formula  space group  functional  result
CdSe2TeZn2  Cmc21  Stillinger-Weber (force field)  GH 29.59 GPa; modulus of elasticity (Hill average) 76.66 GPa; Poisson's ratio (Voigt–Reuss–Hill average) 0.295; speed of sound (longitudinal, polycrystalline) 4.270 km/s; polycrystalline transverse sound velocity 2.301 km/s; Debye temperature ΘD from the average sound velocity 257.6 K
Al2Se2SrTe2  Pnc2  MACE-MPA-0+D3(BJ) (machine-learned potential)  GH 18.67 GPa; modulus of elasticity (Hill average) 46.40 GPa; maximum zone-centre vibrational frequency of the computational cell 385.0 cm-1; formation energy referenced to the P4/nbm phases of SrAl2Te4 and SrAl2Se4 20.95 meV atom⁻¹; Poisson's ratio (Voigt–Reuss–Hill average) 0.243; speed of sound (longitudinal, polycrystalline) 3.503 km/s